Calculated properties

1. Cu2 S1 Te2 Ti1 in C2/m, monoclinic: HSE06 hybrid DFT calculated band gap 0.59 eV
2. C7 Ge5 Ti2 in R3m, rhombohedral, (0001) plane strained biaxially by +1.2%: DFT (PBEsol) volume 12.4 Å³ per atom
3. La6 O2 Ti3 in I4/mmm, tetragonal: DFT (PBEsol) formation energy -0.60 eV per atom
4. Ca1 Ga1 Ge1 Pd1 in R3m, rhombohedral: DFT (PBEsol) (remark: without LO-TO splitting) highest zone-center phonon 223 cm⁻¹
5. Pd5 Ti3 in P4/mmm, tetragonal, (110) plane strained biaxially by -0.8%: MEAM (force field) (remark: without LO-TO splitting) highest zone-center phonon 271 cm⁻¹
6. SnTiO3 in P21/m: mBJ hole mass (harmonic mean over directions) 1.170 m_e
7. Ba2ZnSeO6 in Fm-3m: PBEsol+D3(BJ) volume 12.3 Å³ per atom
8. As1 Ga2 In2 N3 in Pm, monoclinic: r2SCAN meta-GGA mean distance from Ga to its 3 nearest neighbours 2.016 Å